gaseous Al(vinyl)Cl, name: chloro(vinyl)aluminium | ωB97M-V//ωB97X-D3(BJ) | Al 3s share of the extra electron's orbital in the relaxed anion 42 % | Al 3p share of the extra electron's orbital in the relaxed anion 30 % | C 2p share of the extra electron's orbital in the relaxed anion 9 % | Cl 3p share of the extra electron's orbital in the relaxed anion 7 % | share of the extra electron's orbital in the relaxed anion that lies outside the free atoms' occupied shells 6 % | root-mean-square radius of the extra electron's orbital in the relaxed anion 2.0 Å
elementary step MoCl$_5$* + H* ⟶ MoCl$_4$* + HCl* on H-precovered Mo(321) at 10.8 H per nm², 1.11 nm² surface supercell | harmonic transition-state theory on optB88-vdW//rev-vdW-DF2 (remark: the same calculation in rev-vdW-DF2 missed its lab check on clean surfaces' barriers; the layer rearranges into a higher form than its reference, and a lower one may exist; it may split as it lands; only an estimate, as no saddle converged; may be too fast, as any rise to the separated fragments isn't counted) | log10 of the forward rate constant in s⁻¹ (200 °C, per site at unit coverages) -0.8 | log10 of the forward rate constant in s⁻¹ (300 °C, per site at unit coverages) 2.1 | log10 of the forward rate constant in s⁻¹ (400 °C, per site at unit coverages) 4.1
the gas-phase reaction P(NEt2)3 + NH3 → P(NH2)(NEt2)2 + HNEt2 | r²SCAN-D4//PBE0-D3(BJ) (remark: not checked against measurements; the barrier from the reactants' complex may be much higher) | activation enthalpy at 298 K (one step, from separated reactants) 193.4 kJ/mol
an O vacancy with added Cl near the interface of amorphous HfO2 on amorphous In2O3, 2.0 Å into the amorphous HfO2 from interface 1 | TASK (remark: one site in one model; a metastable level in HSE06; the same calculation in HSE06 missed its lab check) | transition level above valence band of amorphous In2O3 (+2/+1) 0.13 eV
polar Pca2₁ phase of ZrO$_2$ with 6.25 cat.% Y and 6.25 cat.% Ta, (001) epitaxial film, 0% biaxial strain, alloy modeled by one Zr$_{28}$Y$_2$Ta$_2$O$_{64}$ SQS | DFT-PBEsol (remark: not checked against measurements) | lattice constant a 5.260 Å | lattice constant b 5.059 Å | lattice constant c 5.079 Å
InGaZnO$_4$ (amorphous, low density, 5.53 g/cm³), O atom (bonded to 2 In, 1 Ga and 1 Zn; 2.68 Å from the defect) at an O vacancy holding two H (charge +2; as one H on metal and a hydroxyl; the missing O was bonded to 2 In and 2 Zn; nearest metals In at 1.9 Å, In at 2.1 Å, Zn at 2.4 Å, Zn at 3.1 Å and Ga at 3.6 Å) | HSE06 on r²SCAN geometries (remark: such values missed their lab check; a learned potential made the glass) | quadrupole coupling C_Q of ¹⁷O -3.13 MHz
zinc-blende AlP in F-43m, Sn on Al's site, in the growth that favours it most, with chemical potentials relative to the elements of 0 eV for Sn and -1.39 eV for Al | r²SCAN with HSE06 band edges (remark: not checked against measurements) | formation energy with Fermi level at valence band top (charge +1) -1.20 eV | formation energy with Fermi level at valence band top (charge -1) 3.82 eV | formation energy with Fermi level in mid gap -0.06 eV
interstitial O in amorphous In-Ga-Zn-O with an In:Ga:Zn atomic ratio of 3:1:1, at a site where it rests at charge 0 as a peroxide ion, with O bonded to Zn at 2.00 Å, In at 2.19 Å, In at 2.21 Å, and O bonded to In at 2.33 Å, In at 2.42 Å, Zn at 2.50 Å, In at 2.55 Å | DD-PBE0 (remark: a learned potential made the glass; not checked against measurements, and a related check on crystals missed; a single hole may be bound too weakly; one site in one model) | effective correlation energy U -0.30 eV
ZrHfO$_4$ in #7, nitrogen in an interstitial position, polar orthorhombic phase, Hf and Zr in alternate (001) planes, charge -2, spin 1/2, about C1 symmetry, nucleus: O with 1 N at 2.05 Å, 3 Zr at 2.12 to 2.75 Å and 1 Hf at 2.14 Å, part of the defect, 2.05 Å from the atom with the most spin | r²SCAN on HSE06 geometries (remark: this charge is never the stable one; in a test radical the isotropic part was over 25% off the all-electron value) | isotropic ¹⁷O hyperfine coupling a -94.3 MHz | axial ¹⁷O hyperfine coupling b (A∥ = a + 2b) -33.7 MHz
amorphous SiO$_2$ surface with OH at an areal density of 4.1 nm⁻², B atom (in BH2; bonded to 2 H, and to O of the surface) of reacted BH3 (split into BH2 (on O) and H (on Si)), adsorbed at an areal density of 0.69/nm² | PBEsol ΔSCF on r²SCAN+rVV10 geometries (remark: not checked against measurements; one small patch, and a learned potential made the glass; the surface is metastable, as it has a lower form; other products may be lower) | core-level B 1s binding-energy shift (relative to B bonded to 3 H in gaseous BH3) -0.89 eV
a Ga vacancy with added 3 H near the interface of amorphous SiO2 on amorphous InGaZnO4 (model 2), 2.4 Å into the amorphous InGaZnO4 from interface 1 | DFT-HSE06 (remark: one site in one model; includes a wider rearrangement of the stack; not checked against measurements) | binding energy (positive if bound) relative to 3 free H atoms (charge +1 before and after) 11.12 eV | binding energy (positive if bound) relative to 3 free H atoms (Fermi level at mid-gap of amorphous InGaZnO4) 12.44 eV
4H-SiC, missing silicon atom next to phosphorus incorporated on the silicon sublattice, 4H polytype, charge 0, spin 3/2, on the hexagonal site of Si and the quasi-cubic site of Si, about Cs symmetry, nucleus: Si with 4 C at 1.84 to 1.90 Å, 3.71 Å from the atom with the most spin, mean of 2 alike | r²SCAN on HSE06 geometries | net spin on the atom (in its Voronoi cell) 0.006 electrons
an isolated pair of neutral Si and Bi atoms, lowest electronic state found, relative to the separate atoms | scalar-relativistic PBE0 (remark: not checked against measurements; lacks spin-orbit coupling, which matters here) | interaction energy (1 Å apart) 144.7 eV | interaction energy (1.1 Å apart) 94.27 eV | interaction energy (1.2 Å apart) 62.44 eV | interaction energy (1.3 Å apart) 41.53 eV | interaction energy (1.4 Å apart) 27.34 eV | interaction energy (1.5 Å apart) 17.51 eV
gaseous Cu(NH3), name: amminecopper | ωB97M-V//ωB97X-D3(BJ) | change in the cation's energy on relaxing from the neutral's geometry -0.12 eV
dissociative electron attachment to gas-phase Mo(PF$_3$)$_5$ forming PF$_3$⁻ and Mo(PF$_3$)$_4$ | PBE0-D3(BJ)//ωB97X-D3(BJ) (remark: not checked against measurements) | thermochemical threshold energy at 0 K 1.95 eV
the aqueous cleavage of the Si-N bond of Si(NH2)3-NH2 (a cluster model of silicon nitride) by acid hydrolysis with H3O⁺, 3 further explicit waters, etchant at 1 mol/L, associative path | LC-ωPBE-D3(BJ)/SMD//B3LYP-D4 (remark: this method missed its lab check) | Gibbs energy of the product complex relative to the separated reactants (25 °C) -136.9 kJ/mol
gas-phase addition reaction Ir[MeC(NMe)2](CO) + HCl → IrH[MeC(NMe)2]Cl(CO), Me-amd: N,N'-dimethylacetamidinate | ωB97M-V//ωB97X-D3(BJ) (remark: this method missed its lab check on transition metals' reaction enthalpies) | reaction enthalpy at 298 K -212.2 kJ/mol | Gibbs energy of reaction at 100 °C and 1 bar -156.4 kJ/mol | Gibbs energy of reaction at 200 °C and 1 bar -141.2 kJ/mol | Gibbs energy of reaction at 300 °C and 1 bar -126.1 kJ/mol | Gibbs energy of reaction at 400 °C and 1 bar -111.1 kJ/mol
Ca + Fe system (two neutral atoms in free space), positive sign corresponds to δ+ on Fe, lowest electronic state obtained | scalar-relativistic r²SCAN | dipole moment (0.2 Å apart) 1.54 D | dipole moment (0.25 Å apart) -3.41 D | dipole moment (0.3 Å apart) -3.29 D | dipole moment (0.35 Å apart) -3.38 D | dipole moment (0.4 Å apart) -3.45 D | dipole moment (0.45 Å apart) -3.45 D
free-standing (011)-oriented film of polar orthorhombic HfO$_2$ (Pmn21, 5 cation layers thick), indexed on a 3.4 × 5.1 × 3.8 Å cell, with 2 H2O taken up on each face per 43 Å² cell, faces named by its polarization as cut | LDA on r²SCAN+rVV10 geometries (remark: not checked against measurements) | energy of the crystal that it was cut from relative to the bulk monoclinic (P21/c) phase 101.0 meV per cation
electron-attachment-induced cleavage of vapor-phase MoOF$_2$ into neutral MoOF and the atomic fluorine anion | B2GP-PLYP-D3(BJ)//ωB97X-D3(BJ) (remark: not checked against measurements) | thermochemical threshold energy at 0 K 2.19 eV
Dy2O3 in Ia-3, interstitial As, in the growth that favours it most, with chemical potentials relative to the elements of 0 eV for As | r²SCAN with HSE06 band edges (remark: a lower state may be missing; the guest's 4f shell is frozen; not checked against measurements) | formation energy with Fermi level at valence band top (charge +2) -0.77 eV | formation energy with Fermi level at valence band top (charge +1) 1.54 eV | formation energy with Fermi level at valence band top (charge 0) 5.50 eV | formation energy with Fermi level at valence band top (charge -1) 8.52 eV | formation energy with Fermi level at valence band top (charge -2) 12.59 eV | formation energy with Fermi level at valence band top (charge -3) 16.50 eV
aqueous oxidation of the Si-H bond of Si(BH3⁻)(SiH3)(OH)-H (a cluster model of silicon with boron) by HO2⁻, microsolvated by 3 additional H2O, c(etchant) = 1 mol/L, oxidation in multiple steps | ωB97M-V/SMD//B3LYP-D4 (remark: this method missed its lab check; the change with temperature is unreliable; continuum solvation is poor at so high a charge) | Gibbs energy barrier at 80 °C (largest rise from the reactants or any minimum reached first) 102.3 kJ/mol | log10 of the Eyring rate per bond in s⁻¹ (80 °C, 1 mol/L of etchant) -2.3
a-GaZnO (Ga:Zn = 1:1), O atom (bonded to 2 Ga and 1 Zn; 3.48 Å from the defect) at an O vacancy (charge +2; the missing O was bonded to 2 Ga and 2 Zn; nearest metals Ga at 1.8 Å, Ga at 2.4 Å, Zn at 2.5 Å, Zn at 2.8 Å and Zn at 2.8 Å) | DFT-r2SCAN (remark: not checked against measurements; a learned potential made the glass; includes a lasting rearrangement of the glass; without the cell's charged background, about 0.2 eV higher per unit of positive charge; with the core hole its sign may differ) | initial-state O 1s binding-energy shift (relative to its element's mean in the defect-free film) -0.54 eV | initial-state O 1s binding-energy shift (relative to the same atom without the defect) -0.14 eV
Sb replacing Cu at the Σ5 [001](310) symmetrical tilt boundary of fcc Cu, 40-site bicrystal, 3.6 Å wide at its narrowest, GBs every 12 Å, one Sb atom per 0.20 nm² of GB, strained along the GB normal at 0 K with lateral lattice constants fixed, ε = 0 at the pristine bicrystal length, positive = tensile | RPBE (remark: not fully relaxed) | normal stress (at 18.75% strain) 7.8 GPa | normal stress (at 19.5% strain) 7.9 GPa | normal stress (at 21% strain) 7.6 GPa